Computed values

Ca3LaNi2 (space group C2/m, #12); r²SCAN+DMFT at 600 K with a fixed double counting, paramagnetic; gap in the paramagnetic DMFT spectral function: 0.0 eV; DMFT mass enhancement: 1.06; Sommerfeld parameter γ per f.u. in dynamical mean-field theory (DMFT): 11.8 mJ/(mol K²); largest unscreened (instantaneous) local moment along one axis within DMFT: 0.93 μ_B; largest long-lived local moment along one axis in paramagnetic DMFT: 0.04 μ_B
SrZnSn2 (space group Cmcm), (131) surface; r2SCAN; γ_surf: 0.50 J/m^2
Cd2PtO4 (space group Pbam, #55); an optimally tuned hybrid (PBE-based); tuned short-range exact-exchange mixing parameter: 18.7 %; Wannier function spread (tuning orbital): 0.95 Å²
CaMg2P2 (space group P-3m1, #164); diffusion Monte Carlo on cohesion (with LDA's fixed nodes); DMC atomization energy per atom: 3.45 eV/atom